DFT results

| Crystal | Functional | Remark | Calculated Tauc gap [eV] | Refractive index at 633 nm |
|---|---|---|---|---|
| amorphous 72SiO2–17.7B2O3–4.3Al2O3–6.1BaO (mol%) | r²SCAN with HSE06's shift | a learned potential made the glass | 7.404 | 1.493 |
| amorphous 85.1SiO2–10.3Al2O3–4.6Y2O3 (mol%) | r²SCAN with HSE06's shift | a learned potential made the glass | 6.610 | 1.532 |
| a-Si0.92Ba0.08O0.491N0.953 | r²SCAN with HSE06's shift | a learned potential made the glass | 4.721 | 1.840 |
| amorphous 55.3ZrO2–17.6Ta2O5–18.9MgO–8.2Y2O3 (mol%) | r²SCAN with HSE06's shift | a learned potential made the glass | 4.913 | 2.101 |